DFT results

1. Fe6AlGe (P-6m2, #187), NM calculation: LDA (VWN) mean density of states in a window of roughly ±0.2 eV centred on EF 2.401 states/eV per atom
2. CaIn (Pm-3m, #221), in the unit cell of CaLi: r²SCAN (remark: doubtful) Poisson's ratio (Hill) 0.216
3. CaInVF6 (P312, #149), -1% strain applied along the [0001] axis: PET-OMat-S (machine-learned potential) strain energy per atom 0.111 meV atom⁻¹, σ (uniaxial, tension positive) -0.185 GPa
4. Hf3Ru4Al (R-3m, #166): r²SCAN B0 212 GPa
5. ReB3 (R-3m, #166), biaxial ε∥ = +1.5%, (0001) plane: GGA-PBEsol average volume per atom 9.2 Å³/atom
6. Sc2In2Se3Te3 (Pm), at 4 GPa: PBEsol+SOC mean density of states in a window of roughly ±0.2 eV centred on EF 0.290 states/eV per atom
7. UAuSb2 (P4/nmm, #129): HSEsol calculated electronic band gap 0.00 eV
8. Ba2CaTe3 (P-3m1, #164): GGA-PBEsol static εr 12.9